crystal, system, functional, remark, result
wurtzite gallium nitride, "Fe–Li complex (Fe_Ga–Li_Ga), in its lowest form at each charge", HSE06, the spin is unsure; not checked against measurements, (0/-1) charge transition level above the VBM at -1.5% hydrostatic volume change 0.662 eV; (0/-1) charge transition level above the VBM at +1.5% hydrostatic volume change 0.682 eV; (0/-1) charge transition level above the VBM at -2% biaxial strain in the (001) plane 0.595 eV; (0/-1) charge transition level above the VBM at +2% biaxial strain in the (001) plane 0.630 eV; ε(0/-1) − E_VBM for the lowest-energy orientation under [100] uniaxial stress at -1% strain 0.621 eV; ε(0/-1) − E_VBM for the lowest-energy orientation under [100] uniaxial stress at +1% strain 0.653 eV
bare (001) surface of monoclinic HfO2, "surface O atom (bonded to 3 Hf; 2.7 Å below the adsorbate-free surface's top heavy atom) beside intact adsorbed Cl2, coverage 0.95 per nm²", HSE06 ΔSCF on r2SCAN+rVV10 geometries, "its lab check passed, but had no case like this; the surface is metastable, as it has a lower form; partly dissociated, with a bond stretched by over 18%; at best metastable, as a reacted form is lower; a bond of the surface opens", binding energy E_b of the oxygen 1s level with respect to the vacuum level of the surface without adsorbates (calibrated to one measured line) 535.67 eV; XPS chemical shift of O 1s from the substrate component -0.38 eV
the aqueous cleavage of the Si-O bond of SiF3-OGa(OH)2(H2O) (a cluster model of a silicate of Ga) by H3PO4, "3 further explicit waters, etchant at 1 mol/L, associative path", ωB97M-V/SMD//B3LYP-D4, "this method missed its lab check; in ωB97M-V/SMD it lies below a neighboring minimum, so is no barrier from that side; includes the metal's uptake of water; the metal may hold too few waters; forms with a further bridge, which can be much lower, were left out", G(TS4) − G(separated reactants) at 25 °C (TS4 involving 2 H transfers) -19.1 kJ/mol
InSb (space group F-43m) doped with 4.5×10²⁰ cm⁻³ Hg occupying 3.12% of the In sublattice, "periodic array of neutral dopants, at the undoped r2SCAN+rVV10 lattice, no spin-orbit coupling", r²SCAN, not checked against measurements, height of the valence-band maximum (VBM) above the Fermi energy 0.194 eV; conduction band minimum relative to the Fermi level 0.249 eV